Calculated properties

post-reactive complex in the gas-phase abstraction reaction of TiI4 with SiH3 to give TiI3 and SiH3I, doublet state by ωB97X-D3(BJ) => r_Ti–I (bond cleaved in the reaction) 2.74 Å, Mayer bond order of the Ti–I bond broken in the reaction 0.58, Si–I separation for the bond created by the reaction 2.47 Å, bond order (Mayer) of the Si–I bond formed on going from reactants to products 0.97
gas-phase reaction TiCl4 + HI → TiCl3I + HCl by ωB97X-D3(BJ) => length of the new titanium–iodine bond in the first reaction product 2.50 Å, Mayer's bond order for the new titanium-iodine bond in the first-listed product 1.30, net atomic charge of Ti in the first product by Hirshfeld partitioning 0.36 e, H-Cl distance (new bond, second product) 1.28 Å, Mayer bond order between the newly bonded H and Cl atoms in the second product 0.99
the gas-phase ligand exchange TiI4 + SiCl4 → TiClI3 + SiCl3I by ωB97X-D3(BJ) => R_Ti–I (reacting bond in reactant 1) 2.49 Å, BO_Mayer(Ti–I) of the reacting bond in reactant 1 1.33, q(Ti) (Hirshfeld, reactant 1) 0.17 e, bond distance d(Si–Cl) (reactant 2, reacting bond) 2.02 Å, Si–Cl Mayer bond order in the second reactant (reacting bond) 1.25, Hirshfeld atomic charge q(Si) in the second reactant 0.34 e
TS for the homogeneous vapor-phase exchange of ligands that converts TiI4 and Al(C2H5)3 into Ti(C2H5)I3 and Al(C2H5)2I, reaction step 2 of 2 on the singlet potential energy surface by ωB97X-D3(BJ) => r_Ti–I (bond cleaved in the reaction) 2.98 Å, Mayer bond order of the Ti–I bond broken in the reaction 0.44, r_Al–C (bond cleaved in the reaction) 2.94 Å, Mayer bond order of the Al–C bond broken in the reaction 0.07, Ti–C separation for the bond created by the reaction 2.07 Å, bond order (Mayer) of the Ti–C bond formed on going from reactants to products 1.06
the transition state of the gas-phase protolysis TiI4 + N2H4 → Ti(NH2NH)I3 + HI, singlet path, step 2 of 2 by ωB97X-D3(BJ) => r_Ti–I (bond cleaved in the reaction) 4.46 Å, Mayer bond order of the Ti–I bond broken in the reaction 0.04, r_H–N (bond cleaved in the reaction) 1.42 Å, Mayer bond order of the H–N bond broken in the reaction 0.27, Ti–N separation for the bond created by the reaction 1.95 Å, bond order (Mayer) of the Ti–N bond formed on going from reactants to products 1.40
initial complex formed between TiI4 and CH3OH in the gas phase before protolytic cleavage to Ti(CH3O)I3 and HI, spin multiplicity 1 by ωB97X-D3(BJ) => r_Ti–I (bond cleaved in the reaction) 2.58 Å, Mayer bond order of the Ti–I bond broken in the reaction 1.12, r_H–O (bond cleaved in the reaction) 0.97 Å, Mayer bond order of the H–O bond broken in the reaction 0.92, Ti–O separation for the bond created by the reaction 2.20 Å, bond order (Mayer) of the Ti–O bond formed on going from reactants to products 0.33
transition state for protolytic elimination of HI from TiI4 + (CH3)2NNH2 to form Ti(CH3N(CH3)NH)I3 in the gas phase, singlet PES by ωB97X-D3(BJ) => breaking Ti–I bond length 4.08 Å, order of the breaking titanium-iodine bond from Mayer analysis 0.10, breaking H–N bond length 1.10 Å, order of the breaking hydrogen-nitrogen bond from Mayer analysis 0.66, interatomic distance R(Ti-N) of the incipient bond 2.03 Å, Mayer bond order between the bond-forming Ti and N atoms 1.13